Simulation summary

Ni2InGaO5 (P-1) was studied in r²SCAN+U, where its energy of formation equals -1.7 eV per atom.
Cd4Zn7CoMo12O48 (P1) was studied in r²SCAN+U, where its bulk modulus equals 138 GPa.
BaAs2O6 (Fd-3m) was studied in DD-RSH-CAM with spin-orbit coupling, where its computed excess of the least direct gap over the band gap by DD-RSH-CAM equals 0.39 eV.
ThAgSbO (P4/nmm) was studied in r²SCAN, where its energy of formation equals -1.9 eV per atom.
Within r²SCAN, Ti2Zn3Si (P-1) (remark: the magnetic order is undecided) is found to have a net moment of 0.2 μB per atom.
Sr3ZrO5 (C2) was studied in r²SCAN, where its energy of formation equals -3.3 eV per atom.
Within HSE06, ordered W0.5Mo0.5O3 (P2_12_12_1) is found to have a Young's modulus in HSE06 of 99 GPa, a shear modulus in HSE06 of 38 GPa and a bulk modulus of 85 GPa.
CrVBO5 (C2/c) was studied in r²SCAN, where its density equals 4.20 g/cm³, its energy above competing phases equals 90 meV/atom and its cohesive energy equals 6.05 eV/atom.
the (111) Mn3Ir surface (I4/mmm) was studied in r²SCAN, where its work function equals 4.3 eV.
Within r²SCAN+rVV10, VCu3P2 (P2_1) (remark: the magnetic order is undecided) is found to have a net moment of 0.0 μB per atom.
Mn3Fe2SiC (Fd-3m) was studied in r²SCAN, where its density equals 6.69 g/cm³, its energy above competing phases equals 58 meV/atom, its cohesive energy equals 4.60 eV/atom and its states at Fermi level equals 0.67 per eV per atom.
RuNb2O7 (P1) was studied in r²SCAN+rVV10, where its energy of formation equals -2.4 eV per atom.
Th2Fe2In (I4/mmm) was studied in r²SCAN, where its energy of formation equals 0.1 eV per atom.
RbNdTa2O6 (Pm) was studied in r²SCAN, where its volume equals 15 Å³ per atom.
Ni2CrGeO6 (P1) was studied in r²SCAN+U, where its bulk modulus equals 207 GPa.
Within r²SCAN+rVV10, Y2Mg3P4 (R-3m) is found to have a density of 3.29 g/cm³, an energy above competing phases of 87 meV/atom and a cohesive energy of 4.35 eV/atom.
Within r²SCAN+rVV10, the (011) Mn2TeCl2 surface (Ibam) is found to have a surface energy of 0.3 J/m².
Within r²SCAN, Nb2VO3 (P4mm) is found to have a shear modulus of 140 GPa and a Young's modulus of 350 GPa.
Within r²SCAN, K2NiF4-type Ba2RuO4 is found to have a shear modulus of 58 GPa and a Young's modulus of 149 GPa.
the (201) FeAlRh2O6 surface (Pmma) was studied in r²SCAN+U (remark: may be polar), where its surface energy equals 1.9 J/m².
Mn9FeZnAl4B10 (Amm2) was studied in GGA-PBEsol, where its energy of formation equals -0.5 eV per atom.
Within r²SCAN, CaCeEuYBi2Au2O12 (P1) is found to have a bulk modulus of 103 GPa.
BiAlO3 (P21) was studied in r²SCAN, where its volume equals 15 Å³ per atom.
Within r²SCAN, ordered AlAs0.5P0.5 (P-4m2) is found to have a net moment of 0.0 μB per atom.